Calculated properties

ordered TiS₁.₂₅Te₀.₇₅ [P3m1, #156]; optB88-vdW (remark: doubtful: it includes the strain energy of another functional's geometry); formation energy: -1.2 eV/atom
BaSrLu2Se6 [Cm]; MACE-MPA-0+D3(BJ) (machine-learned potential); formation energy: -1.7 eV/atom
PdK₂F₃Cl [Amm2, #38]; WC; formation energy: -2.0 eV/atom
AlGaIn₂Sb₄ [Cm, #8]; PBEsol; formation energy: -0.1 eV/atom
SbAl₃As₄ [P3m1, #156]; PET-OMAD-S (machine-learned potential); formation energy: -0.2 eV/atom
Pd5Li [Cmmm]; HSE06; formation energy: -0.2 eV/atom
In₂BaP₂ [R3̄m, #166]; HSE06 (remark: doubtful: it includes the strain energy of another functional's geometry); formation energy: -0.7 eV/atom
BiPbO₂F [P2₁/m, #11]; LDA (remark: doubtful: it includes the strain energy of another functional's geometry); formation energy: -1.8 eV/atom
CuLaSeTe [R3̄m, #166]; MACE-MPA-0 (machine-learned potential); formation energy: -1.1 eV/atom
Sn₂CaTe₃ [P3̄m1, #164]; MACE-MPA-0 (machine-learned potential); formation energy: -0.7 eV/atom
CdSiBr₆ [R3̄, #148]; PBEsol; formation energy: -0.8 eV/atom
InCsH₄ [F4̄3m, #216]; PBEsol; formation energy: -0.1 eV/atom
Al₃RhRu₃Ti [Amm2, #38]; OFR2; formation energy: -0.8 eV/atom
Ga₃B₂Bi₅ [I4̄m2, #119]; r²SCAN; formation energy: 0.4 eV/atom
Ag₂Pt₃PdS₆ [C2/m, #12]; r²SCAN; formation energy: -0.4 eV/atom
Zn₃CdMg₂Te₆ [P3m1, #156]; r²SCAN+rVV10 (remark: doubtful: it includes the strain energy of another functional's geometry); formation energy: -0.5 eV/atom
HgCuAgGeSe₄ [I4̄, #82]; r²SCAN+SOC (remark: doubtful: it includes the strain energy of another functional's geometry); formation energy: -0.3 eV/atom
LiGaSnS4 [I-4]; r²SCAN; formation energy: -0.9 eV/atom
LaFe2C2 [I4/mmm]; PBEsol; formation energy: -0.3 eV/atom
Ta₂VTiC₄ [P2/m, #10]; PET-MAD-S 1.6 (machine-learned potential); formation energy: -0.8 eV/atom
AuAg₂Pd₉ [P3̄m1, #164]; PBEsol; formation energy: 0.0 eV/atom
AlCo₂Ge₂ [P3̄m1, #164]; LDA; formation energy: -0.4 eV/atom
Al₂BeTe₃Se [P1, #1]; r²SCAN; formation energy: -0.6 eV/atom
RbSbO₂ [C2/c, #15]; PBEsol+D3(BJ) (remark: doubtful: it includes the strain energy of another functional's geometry); formation energy: -1.6 eV/atom